Compound	Space group	Functional	Result
La2MnO4	I4/mmm	r2SCAN+rVV10	crystal density 6.80 g/cm^3; energy of cohesion 6.48 eV atom⁻¹; Fermi-level density of states 0.123 per eV per atom
Be₄BO₄N	R3m, #160	PBE	calculated band gap 6.36 eV
MnIF₇	P4/nmm, #129	r²SCAN	maximum magnetic moment on an individual atom 4.30 μB; magnetization 0.00 T; energy of the lowest non-ferromagnetic order relative to the ferromagnetic state -18.2 meV per magnetic atom
LaAcCr₂O₆	P4₂/mnm, #136	r2SCAN+rVV10	V/N 11.8 Å³/atom